TaNi₇ (P-6m2, no. 187); DFT-PBEsol (remark: doubtful: the average over energy may be far from the value at the Fermi level itself, and can even change the other way); N(E) within ~0.2 eV of E_F 1.460 states/eV per atom
WSn₂S₂Se₄ (P3m1, no. 156), at 3 GPa; DFT (LDA); N(E) within ~0.2 eV of E_F 0.191 states/eV per atom
Pd₂NiIn₄ (R-3m, no. 166); r²SCAN+rVV10; N(E) within ~0.2 eV of E_F 0.462 states/eV per atom
Ni8N (Fm-3m), +1.5% uniaxial strain along [001], other dimensions held; rMS-RPBEl; N(E) within ~0.2 eV of E_F 1.148 states/eV per atom; spin polarisation near the Fermi level -45.87 %; largest on-site spin moment 0.782 Bohr magnetons